DFT results

Calculations on ordered Zr0.5Ti0.5S3 [Pm] (+1.8% shear strain between [010] and [001]) with PET-OMat-S+D3(BJ) (machine-learned potential) yield a strain energy of 0.532 meV per atom and a shear stress of 0.494 GPa.